Computed values

With DFT (r2SCAN), we obtain for a monoclinic Ag3Zn3Ga2(010) slab (C2/m) (thickness t = 6.8 Å) a mean distance to the closest neighbouring atom of 2.583 Å, a geometric slab thickness excluding atomic radii of 5.338 Å and a smallest interatomic separation of 2.514 Å.